According to r²SCAN, near-interface W_Si in the SiO₂/Si₃N₄ system (a-SiO₂ side, 1.2 Å from interface 2, local coordination 1 N + 3 O) (remark: one site in one model; includes a wider rearrangement of the stack; not converged with the cell's size; the same calculation in HSE06 missed its lab check) has a 0/-2 CTL referenced to the VBM of amorphous Si₃N₄ of 2.72 eV.
According to HSE06 on r²SCAN geometries, MgZnO2 (Pmc21) with Sb on 6.25% of the Mg sites (1.3×10²¹ cm⁻³) (ordered alloy, periodic array of neutral dopants, at the undoped r2SCAN lattice, site symmetry m, no spin-orbit coupling) (remark: not checked against measurements; another form is close in energy, and other methods may prefer it; the mass is rough, as the band is strongly mixed) has a Fermi-surface band velocity as a fraction of the undoped band's, corrected for folding by the dopant superlattice of 0.75.
According to optB88-vdW on rev-vdW-DF2 geometries, an ordered monolayer of the phosphonic acid C11H25O4P (R-PO(OH)2 → RPO3H* + ½ H2, R = 11-hydroxyundecyl) on adsorbate-free Rh(111) surface (surface density 4.02 molecules per nm², 1 in each cell) (remark: this kind of calculation missed its lab check; such changes were mostly too negative; noisy by about 0.05 eV) has a coating-induced work function change of -1.60 eV.
At the r²SCAN level, interstitial H near the amorphous SiO₂/β-Ga₂O₃(010) interface (on the a-SiO₂ side, 0.6 Å from interface 2, bonds: 1 O at charge +1, 1 Ga at charge -1) (remark: one site in one model; a metastable level in HSE06; the same calculation in HSE06 missed its lab check) shows a defect transition energy (0/-1) measured upward from the top of the β-Ga₂O₃ valence band of 1.12 eV.
According to HSE06+rVV10 on r²SCAN+rVV10 geometries, Cd adatom on a free-standing 1H-WSe₂ monolayer with a nearest-neighbour Se divacancy in the top layer (remark: not checked against measurements; assumes that the spin changes freely) has an activation energy for passing through the sheet from above, starting from the landing site of 4.40 eV and a through-sheet diffusion barrier from below, starting at the landing site of 3.88 eV.
According to HSE06, Ta at the Ti position in rutile titanium(IV) oxide (P4₂/mnm) (charge 0, spin 1/2, about C2v symmetry, nucleus: Ti with 6 O at 1.86 to 2.03 Å, 2.86 Å from the atom with the most spin, the lower in isotropic coupling's size of 2 such) (remark: not checked against measurements; the defect's images may have set the spin's place) has a ⁴⁷Ti QCC of 21.1 MHz and an asymmetry of the EFG tensor of 0.00.
According to HSE06 on r²SCAN geometries, an Zn atom dissolved interstitially in amorphous Zr₂Al₂O₇ (in charge state +2, EF = (E_VBM + E_CBM)/2, averaged over the most favourable site per cell) (remark: not checked against measurements; a learned potential made the glass) has a solution energy relative to a free Zn atom of -1.66 eV.
At the HSE06 on r²SCAN geometries level, an O atom (bonded to 4 In at 2.13 to 2.31 Å) in amorphous InGaZnO_x (In/Ga/Zn molar ratio 3/1/1) (undefected host, quenched structure no. 8) (remark: such values missed their lab check; a learned potential made the glass) shows a ¹⁷O QCC (C_Q) of -3.17 MHz.